Calculated properties

formula, space group, case, theory, result, measured
tetragonal Sr2HfTiO6, "P4/mbm, no. 127", -, SevenNet-0 (machine-learned potential), maximum phonon frequency at Γ (simulation cell) 798.8 1/cm; configurational energy (I4/m ordering taken as zero) -2.293 meV per atom, -
monoclinic InGaSb2, "Cm, no. 8", "Cm chemical order, 54% hetero-pairs", LDA, maximum phonon frequency at Γ (simulation cell) 217.4 1/cm, -
Zr2N2O, I4/mmm, -, PBE, maximum phonon frequency at Γ (simulation cell) 800.6 1/cm, -
tetragonal iron, "I4/mmm, no. 139", "(001)-plane biaxial strain: +2.4%, cell clamped out of plane", MACE-MPA-0 (machine-learned potential), maximum phonon frequency at Γ (simulation cell) 105.5 1/cm, -
tetragonal magnesium titanate, "I4/mcm, no. 140", -, rigid-ion Morse (force field), maximum phonon frequency at Γ (simulation cell) 944.6 1/cm, -
NaCl-type strontium oxide, -, -, rev-vdW-DF2, maximum phonon frequency at Γ (simulation cell) 313.6 1/cm, -
NaAgO, P-43m, -, SevenNet-l3i5 (machine-learned potential), maximum phonon frequency at Γ (simulation cell) 334.3 1/cm; configurational energy (F-43m ordering taken as zero) -36.57 meV per atom, -
rhombohedral antimony, -, -, PBEsol, maximum phonon frequency at Γ (simulation cell) 140.8 1/cm, -
BaSrPb2O6, Pmma, Pmma order with 67% unlike pairs, MACE-MPA-0 (machine-learned potential), maximum phonon frequency at Γ (simulation cell) 608.1 1/cm; configurational energy (Imm2 ordering taken as zero) 2.444 meV per atom, -
tetragonal Sr2RuSnO6, "P4/mcc, no. 124", -, SevenNet-0 (machine-learned potential), maximum phonon frequency at Γ (simulation cell) 709.6 1/cm; configurational energy (I4/m ordering taken as zero) -8.955 meV per atom, -
B2 MnZn, -, biaxially strained by -0.8% in the (001) plane, MACE-MPA-0 (machine-learned potential), maximum phonon frequency at Γ (simulation cell) 224.1 1/cm; strain energy -0.016 meV per atom; mean in-plane stress (negative in compression) 0.060 GPa, -
tetragonal CoZnTe2, "P-4m2, no. 115", biaxially strained by -1.5% in the (001) plane, PBEsol, maximum phonon frequency at Γ (simulation cell) 245.3 1/cm; largest on-site spin moment 1.561 μ_B; strain energy 2.157 meV per atom; mean in-plane stress (negative in compression) -0.910 GPa, -
hexagonal In4Se3S, "P-6m2, no. 187", -, PET-OMAD-S+D3(BJ) (machine-learned potential), maximum phonon frequency at Γ (simulation cell) 276.1 1/cm; energy relative to the P3m1 ordering with 17% unlike pairs 0.024 meV per atom, -
monoclinic Li2TaNbO6, "C2/m, no. 12", -, MACE-MPA-0 (machine-learned potential), maximum phonon frequency at Γ (simulation cell) 743.9 1/cm; configurational energy (C2 ordering taken as zero) 0.337 meV per atom, -
rhombohedral iron(III) fluoride, -, "(0001)-plane biaxial strain: +3%, cell clamped out of plane", PBE, maximum phonon frequency at Γ (simulation cell) 542.0 1/cm; largest on-site spin moment 3.837 μ_B; strain energy 4.742 meV per atom; mean in-plane stress (negative in compression) 2.955 GPa, "unstrained FeF3 (rhombohedral, R-3c): ordered moment = 4.45 μB (for Fe, neutron diffraction)"
tetragonal NaCuO, "P4/mmm, no. 123", -, PBE+D3, maximum phonon frequency at Γ (simulation cell) 752.3 1/cm, -